Crystal, Symmetry, Case, Functional, Remark, Result
interstitial H in amorphous In2O3 (in cells of 150 atoms), -, "Fermi level at the conduction band minimum (CBM), statistics over 18 possible electron trap sites", HISS, a learned potential made the glass; not checked against measurements, share of sites whose stable charge is +1 100 %
an O vacancy holding one H in amorphous In-Ga oxide (In:Ga = 1:5), -, -, HISS, a learned potential made the glass; not checked against measurements, "standard deviation over sites of the reaction energy per H of filling the vacancy from H2 gas (charge +2 when empty and +1 when filled, Fermi level at the conduction band minimum) 0.75 eV"
(0001) surface of β-Si3N4 bearing 6.0 NH2 and 6.0 NH per square nanometer, -, "band of the wag of NH2 bonded to Hf and Si (mixed with the twist of NH2 bonded to Hf and Si; the highest in wavenumber of 3 such; one mode per cell) at the reacting site before the step N-H* + N-HfCl3* → (N)2HfCl2* + HCl (earlier: HfCl4 binds at N-H and loses Cl as HCl), simulation cell of 1.5 nm²", r²SCAN+rVV10, -, share of the named motion in the band 65 %
pre-reactive complex for the oxidative addition reaction Ru(CO)4 + PH3 → RuH(PH2)(CO)4 in the gas phase, -, S = 0, r²SCAN-D4//ωB97X-D3(BJ), not checked against measurements, enthalpy at 298 K relative to the separated reactants -127.4 kJ/mol
HF/H3PO4 attack on the Si–N bond of Si(OSiH3)2(NH2)–NHSiH3 (SiON cluster model) in water, -, "explicit solvation by 3 extra waters, 1 molar etchant in preassociated form, associative channel", ωB97M-V/SMD//B3LYP-D4, this method missed its lab check, "Gibbs energy of the reactant complex relative to the separated reactants (25 °C) 2.7 kJ/mol; Gibbs energy of the first transition state relative to the separated reactants (Si-O forms, 25 °C) 9.6 kJ/mol; Gibbs energy of the first intermediate relative to the separated reactants (adduct, 25 °C) -20.4 kJ/mol; Gibbs energy of the second transition state relative to the separated reactants (2 H transfers, 25 °C) 3.3 kJ/mol; Gibbs energy of the second intermediate relative to the separated reactants (adduct, 25 °C) -24.2 kJ/mol; Gibbs energy of the third transition state relative to the separated reactants (Si-F forms and H transfer, 25 °C) 9.0 kJ/mol"
molybdenum, Im-3m, "decohesion at a (100) layer of iron atoms substituting for molybdenum, Γ_Fe = 2.52 nm⁻² (1 per 4 primitive 2D cells), cell charge q = 0, cleavage between atomic planes spaced by 1.58 Å, pre-cleavage state with Fe in the host", r²SCAN, r2SCAN probably overstates the clean faces' magnetism, Bader charge of Fe -0.04 e; shortest Fe-Mo distance 2.726 Å; magnetic moment of Fe 2.95 μB; expansion normal to the sheet -0.04 Å
reaction SiCl* → Cl* + Si* on Si-terminated tetragonal WSi2(112) precovered with 12.1 O per nm², -, A = 1.24 nm², optB88-vdW//rev-vdW-DF2, "the same calculation in rev-vdW-DF2 missed its lab check on clean surfaces' barriers; the surface itself rearranges; the layer rearranges into a higher form than its reference, and a lower one may exist; the barrier may be far too high, as the path may not begin at the reactant's lowest pose; the saddle has no imaginary mode on a rigid slab; may include a further rebuilding of the surface; the products may have a lower form, or attract", reverse activation barrier from the separately adsorbed products 0.77 eV
Si2N2O, Cmc21, "F on O's site next to F on O's site, charge -1, spin 1/2, about Cs symmetry, nucleus: F with 2 Si at 1.91 to 1.92 Å, part of the defect, 1.91 Å from the atom with the most spin", r²SCAN on HSE06 geometries, this charge is never the stable one, net spin on the atom (in its Voronoi cell) 0.086 electrons
LaF3 surface with (0001) orientation, -, "ligand transfer F* + AlCl(CH3)2 → Cl* + AlF(CH3)2, which hands Cl to a top La atom (originally bonded to 9 F; already with 2 Cl in place of as many F), cell area 1.33 nm²", ωB97M-V//r²SCAN+rVV10, r2SCAN+rVV10 missed its lab check on barriers; a higher saddle may lie on the way; a lower path may exist; the saddle may be that of another motion, activation barrier (from the adsorbed state) 0.55 eV; transition-state energy (relative to the separated reactants) -1.33 eV; reverse barrier (from the adsorbed products) 1.02 eV
wurtzite GaN, P63mc, "Ag on Ga's site, charge +1, spin 3/2, about C3v symmetry, nucleus: N with 3 Ga at 1.95 to 1.96 Å and 1 Ag at 2.14 Å, 2.14 Å from the atom with the most spin, mean of 4 alike", r²SCAN on HSE06 geometries, -, quadrupole coupling eQVzz/h of ¹⁴N 2.18 MHz; net spin on the atom (in its Voronoi cell) 0.464 electrons
P63mc phase of AlN incorporating 1.3×10²¹ Te atoms per cm³ in place of 2.78% of its N atoms, -, "neutral-dopant supercell, cell held at the pristine r2SCAN lattice, mirror-only site symmetry, spin-orbit coupling omitted", TASK on r²SCAN geometries, not checked against measurements; one dopant per cell can't show mixed charge states, number of free carriers per dopant in the host's bands 0.00
B4C, Cm, "Cl on C's site, on the 2a site with 4 B neighbours at a mean 1.56 Å", r²SCAN with HSE06 band edges, an unsure finite-size correction, zero phonon line (electron capture at charge +3) 2.01 eV; relaxation energy (electron capture at charge +3) 0.19 eV; mean phonon energy (electron capture at charge +3) 83 meV; lower bound on the Huang Rhys factor (electron capture at charge +3) 2.3; classical barrier to nonradiative capture (electron capture at charge +3) 4.40 eV; emission width at 300 K (electron capture at charge +3) 0.31 eV
"bare Ru(10-10) following bromine adsorption, 13.1 × 10¹⁴ cm⁻² Br added", -, "removal of one surface atom as RuBr4(g), cell area 0.92 nm²", RPBE//r²SCAN+rVV10, "not checked against measurements; a rebuilt layer, which a real surface needn't reach; an upper bound; its electronic state is in doubt; r2SCAN+rVV10's magnetism here may be an artefact", "removal energy (at the easiest site found, with any ligands taken from the surface) -1.04 eV"
the third intermediate in the aqueous cleavage of the Si-O bond of Si(NH2)2(OH)-OSiH3 (a cluster model of silicon oxynitride) by two HF, -, "3 further explicit waters, etchant at 1 mol/L, its parts already together, associative path; at this point: adduct", ωB97M-V/SMD//B3LYP-D4, -, Si-O Wiberg bond order (bond to the leaving group) 0.59; intrinsic atomic orbital charge on the central Si 1.84 e; intrinsic atomic orbital charge on the leaving O -1.04 e; Si-F Wiberg bond order (new bond) 0.48
gaseous W(CO)5(SMe2)⁺, -, "doublet, cation of: pentacarbonyl(dimethyl sulfide)tungsten", ωB97X-D3(BJ), -, largest C-W-S angle 178 degrees
reactant complex of the gas-phase ligand exchange Cu(P(CH3)3)(acac) + AlCl3 → Cu(P(CH3)3)Cl + Al(acac)Cl2, -, singlet; acac: acetylacetonate, ωB97X-D3(BJ), -, Cu-O distance (bond that the reaction breaks) 2.00 Å; Cu-O Mayer bond order (bond that the reaction breaks) 0.53; Al-Cl distance (bond that the reaction breaks) 2.16 Å; Al-Cl Mayer bond order (bond that the reaction breaks) 0.94; Cu-Cl distance (bond that the reaction forms) 2.58 Å; Cu-Cl Mayer bond order (bond that the reaction forms) 0.23